DFT results

Crystal & Space group & Theory & Result \\
\hline
HgZn3O4 & Pmn21 & DFT (r2SCAN) & m*h,a 1.1 m0; mh* along b 1.7 m0; effective hole mass along the crystallographic c axis 2.6 m0 \\
Li2NpN2 & P-3m1, #164 & DFT (r2SCAN) & elastic tensor component C11 254 GPa; elastic tensor component C12 78.6 GPa; elastic tensor component C13 62.5 GPa; elastic tensor component C33 196 GPa; elastic tensor component C44 75.3 GPa; elastic tensor component C14 -24.2 GPa \\
La2Pd4Al3Sn & P-4m2 & DFT (r2SCAN) & maximum ρλ over the transport axes 33.5 ×10⁻¹⁶ Ω m² \\
MgPd6In & I4mm, #107 & DFT (r2SCAN) & mean ε2 over 800–2500 nm (interband only, no Drude term) 48 \\
Ti5FeRu4 & P4/mmm & DFT (r2SCAN) & average volume per atom 14.2 Å³/atom \\
Au12Ge & Im-3 & DFT (r2SCAN) & ωp 5.07 eV; vF,rms 7.08 ×10⁵ m/s; electrical resistivity times electron MFP 14.3 ×10⁻¹⁶ Ω m² \\
SiO2 & I-42d & DFT (r2SCAN) & Si 3p orbital occupancy per atom 0.9; occupied Si 3p band center relative to the valence band maximum -4.40 eV; O 2p orbital occupancy per atom 5.2; occupied O 2p band center relative to the valence band maximum -2.51 eV \\
Cs2NaSc3F12 & R-3m, #166 & DFT (r2SCAN) & effective mass of conduction electrons within the a–b plane 3.5 m0 \\